Within r²SCAN, cubic Ba2ScTeO6 [Fm-3m] is found to have a highest nuclear quadrupole resonance frequency of oxygen of 1.54 MHz. K<sub>2</sub>YbBe<sub>2</sub>F<sub>8</sub> [R-3m] was studied in r²SCAN, where its energy above hull (E<sub>hull</sub>) equals 22 meV per atom, its atomisation energy per atom equals 4.93 eV atom⁻¹, its volumetric mass density equals 4.23 g cm⁻³ and its formation energy with SOC equals -3.511 eV atom⁻¹.